Simulation summary

With r²SCAN, we obtain for CaZrMoH₆ (space group F4̄3m, No. 216) (spin-paired calculation) a volume per atom of 9.4 Å³ per atom.
With GGA-PBEsol, we obtain for NaMg₃N (space group P6₃/mmc, No. 194) a ρ(300 K) of 40.5 uOhm cm.
Calculations on RbMn₂PSe (space group I4mm, No. 107) with r²SCAN+rVV10 yield a volume per atom of 23.7 Å³ per atom.
Calculations on K₇Na₃Cl₁₀ (space group Cmmm, No. 65) with GGA-PBEsol yield a magnetization M of 0.00 μB per atom.
Calculations on Cs₂Cr₂O₇ (space group C2/m, No. 12) with r²SCAN yield a theoretical density of 3.68 g/cm^3, a decomposition energy (negative if stable) of 32 meV/atom and an E_coh per atom of 4.58 eV atom⁻¹.
Calculations on HgCd₃Se₄ (space group C2/m, No. 12) with r²SCAN+rVV10 (remark: without LO-TO splitting) yield a maximum zone-center phonon frequency (no LO-TO splitting) of 255 cm^-1.
With r²SCAN, we obtain for Y₂Mo₃Sn₄ (space group Immm, No. 71) a magnetization M of 0.00 μB per atom.
Experimentally, ThO2 (Fm-3m) has a refractive index of 2.2 (visible spectrum). With r²SCAN with independent particles and HSE06's gap, at 589 nm, we obtain for PbCl2-type thorium dioxide a n at 589 nm of 2.18.